Computed values

Compound, System, Functional, Wiberg bond order from Ca to the ligand's phenolic O, Lowest Wiberg bond order from Ca to water, Highest Wiberg bond order from Ca to water
[Ca(C6H4O2)(H2O)6] in aqueous solution, "capped octahedral, singlet, ligand bound by 1 phenolic O; ligand, in any protonation state: catecholate", ωB97M-V/SMD//B3LYP-D4 with no outer waters, 0.07, 0.04, 0.06